DFT results

With hybrid DFT (HSE06), we obtain for NiVSi in P-62m (remark: not the ground state) a compression modulus of 190 GPa. Calculations on TaSrB₄ in P6/mmm with MACE-MPA-0 (machine-learned potential) yield a compression modulus of 183 GPa. With PET-OMat-S (machine-learned potential), we obtain for Zn₄Mg₂SeTe₅ in P3m1 (on the lattice of Cd2Zn4SeTe5) a compression modulus of 36 GPa. Calculations on Be₃Mg₂SSe₄ in R3m with PET-OMat-S (machine-learned potential) yield a compression modulus of 59 GPa. With CHGNet 0.3.0 (machine-learned potential), we obtain for FeGaO4 in I41md a compression modulus of 109 GPa. Calculations on ZrB₂C in R-3m with MACE-MPA-0 (machine-learned potential) yield a compression modulus of 220 GPa. Calculations on HgPbS₂ in P4/mmm with PET-MAD-S 1.6 (machine-learned potential) yield a compression modulus of 62 GPa. Calculations on Tl₂Te (thallium(I) telluride) in P-3m1 with DFT (r2SCAN) yield a compression modulus of 17 GPa. With DFT (r2SCAN), we obtain for Co4PtNi in P-6m2 a compression modulus of 227 GPa. Calculations on GaAgCl₃Br in P1 with DFT-PBEsol yield a compression modulus of 6 GPa. With PET-OMat-S (machine-learned potential), we obtain for Al₂In₃N₃P₂ in Cm a compression modulus of 101 GPa. Calculations on Ir₃Co in Pm-3m with PET-OMat-S (machine-learned potential) yield a compression modulus of 271 GPa.